DFT results

r²SCAN predicts that Rh3Tl2S2 in R-3m has a bulk modulus of 94 GPa.
r2SCAN+rVV10 gives Cs2RbBi2 in C2/c an average Bader charge of Cs of 0.65 e, an average Bader charge of Rb of 0.73 e and an average Bader charge of Bi of -1.02 e.
r2SCAN shifted to the HSE06 gap predicts that SrCdAsH in P63mc has a long-wavelength refractive index of 2.76, an ion-clamped dielectric constant of 7.61, a 589 nm refractive index of 3.19, a long-wavelength birefringence of 0.260, a Δn(589 nm) of 0.513 and a threshold energy for direct absorption of 1 per micrometer of 1.85 eV.
HSE06 gives DyCu3Mn4O12 in Im-3 (remark: 4f moments left out) a largest magnitude of the magnetisation integrated over one Mn-centred atomic sphere of 2.90 μ_B and a largest magnitude of the magnetisation integrated over one Cu-centred atomic sphere of 0.72 μ_B.
r²SCAN predicts that ScCo2C in P6222 has a cell volume per atom of 11.3 Å³/atom.
r²SCAN predicts that La2NbN3 in C2/c has a La-5d N(E_F) per eV per La atom of 0.26, a La-4f N(E_F) per eV per La atom of 0.053, a Nb-4d N(E_F) per eV per Nb atom of 0.29 and a N-2p N(E_F) per eV per N atom of 0.052.
r²SCAN gives LaIn2Ge2 in P-3m1 a cell volume per atom of 26.1 Å³/atom.
r2SCAN+rVV10 predicts that Sn4SiAs6 in Cc has an average Bader charge of Sn of 0.71 e, an average Bader charge of Si of 1.44 e and an average Bader charge of As of -0.71 e.